DFT results

## amorphous InGaZnO4 (cooled at 270 K/ps), O atom (bonded to 1 In and 2 Ga at 1.93 to 2.08 Å), defect-free, quenched sample 3
r²SCAN results
remark: such values missed their lab check; a learned potential made the glass; the sign means little, as η is near 1
C_Q(¹⁷O): -4.11 MHz
asymmetry ηQ of the quadrupole coupling tensor: 0.95